Calculated properties

Ta₄Nb₃ in No. 191 by SCAN => electronic DOS in a window of about ±0.2 eV centered on the Fermi energy 0.938 states/eV per atom
Co₂Ni₃Ag in No. 123 by LDA => electronic DOS in a window of about ±0.2 eV centered on the Fermi energy 1.068 states/eV per atom, spin polarization around the Fermi energy -72.58 %, highest spin magnetic moment among all atomic sites 1.795 Bohr magnetons
Pt5Pd in Cmmm, +4.5% shear strain between [001] and [100] by LDA => electronic DOS in a window of about ±0.2 eV centered on the Fermi energy 1.681 states/eV per atom, E(ε) − E(0) 8.238 meV/atom, τ_shear 4.128 GPa
Pd₂AgZn in No. 225 by r2SCAN => electronic DOS in a window of about ±0.2 eV centered on the Fermi energy 0.186 states/eV per atom, Fermi-surface average of vF 9.656 10⁵ m/s
Zr₂InAlC in No. 123 by HSE06 => electronic DOS in a window of about ±0.2 eV centered on the Fermi energy 0.536 states/eV per atom
CuIn4Sb4S in R3m, on the lattice of CdIn4Sb4S by PBEsol => electronic DOS in a window of about ±0.2 eV centered on the Fermi energy 0.526 states/eV per atom
CuTe in No. 136 by r2SCAN => electronic DOS in a window of about ±0.2 eV centered on the Fermi energy 0.776 states/eV per atom
TiCuSi₂ in No. 129 by BLYP => electronic DOS in a window of about ±0.2 eV centered on the Fermi energy 0.499 states/eV per atom
Zr₂Cu₃In₂ in No. 166, using the Zr₂Ir₃In₂ cell parameters by PBEsol => electronic DOS in a window of about ±0.2 eV centered on the Fermi energy 0.668 states/eV per atom
Nb₆Cr in No. 12, under uniaxial strain of -1% in the [100] direction by HSE12s => electronic DOS in a window of about ±0.2 eV centered on the Fermi energy 0.914 states/eV per atom, E(ε) − E(0) 0.841 meV/atom, uniaxial stress (tension positive) -1.413 GPa
SnCuS₂ in No. 53 by WC => electronic DOS in a window of about ±0.2 eV centered on the Fermi energy 0.482 states/eV per atom
VAg in No. 129 by HSE06 => electronic DOS in a window of about ±0.2 eV centered on the Fermi energy 0.635 states/eV per atom